Cr2 Hf1 N1 [Cmmm, no. 65]
functional: SevenNet-l3i5 (machine-learned potential)
remark: doubtful: the cell is unstable against strain in DFT
bulk modulus: 188 GPa

Au2 In1 Ti1 [P4/mmm, no. 123]
functional: GGA-PBEsol
bulk modulus: 122 GPa

Ag4 Ge1 Se2 Te4 Ti1 [Cm, no. 8]
functional: PET-MAD-S 1.6 (machine-learned potential)
bulk modulus: 45 GPa

S2 Sc1 Tl1 [R-3m, no. 166]
functional: GGA-PBEsol
bulk modulus: 57 GPa

LiAgSnN2 [P-4m2]
functional: GGA-PBEsol
bulk modulus: 95 GPa

Nb3Fe [P4/mmm]
functional: MACE-MPA-0 (machine-learned potential)
bulk modulus: 200 GPa

Ge1 Hf1 O8 Sn2 [Cmmm, no. 65]
functional: r²SCAN
bulk modulus: 220 GPa

face-centered cubic Ni
functional: r²SCAN
bulk modulus: 220 GPa
expt.: bulk modulus = 176 GPa (fcc, polycrystal)

Mn2Mg5Ga [Pbam]
functional: r²SCAN
bulk modulus: 49 GPa

Hf1 O5 Se1 Zr1 [Pm, no. 6]
functional: r2SCAN+D3(BJ)
bulk modulus: 75 GPa

Ba2SnO4 [Fddd]
functional: MACE-MPA-0 (machine-learned potential)
bulk modulus: 57 GPa

Cr1 Ni1 Sb2 [P6₃/mmc, no. 194]
functional: HSE
remark: not the ground state
bulk modulus: 74 GPa